SnS2 (I41/amd), Ca substituting for Sn, 1 in 8 by hybrid DFT (HSE06) => calculated widest DOS gap near the Fermi level EF 1.684 eV, calculated HOMO-LUMO gap 0.000 eV [measured: undoped SnS2 (P-3m1): band gap = 2.28 eV (single crystal, 300 K, indirect, XPS and IPES)]
trigonal AlIn5P2As4 (No. 156), Ti-on-In substitution (TiIn) (site 2 of 5), 5% Ti doping by hybrid DFT (HSE06) (remark: doubtful) => calculated widest DOS gap near the Fermi level EF 0.972 eV
monoclinic GaIn4ScN6 (No. 8), neutral Sc-on-In antisite (ScIn) (site 3 of 4), 36 atoms per supercell by DFT-PBEsol => calculated widest DOS gap near the Fermi level EF 0.802 eV, calculated HOMO-LUMO gap 0.802 eV
monoclinic WSrO4 (No. 15), Sn-on-W substitution (SnW), 1 out of 4 by GW (G₀W₀@r2SCAN) => calculated widest DOS gap near the Fermi level EF 3.868 eV, calculated HOMO-LUMO gap 1.957 eV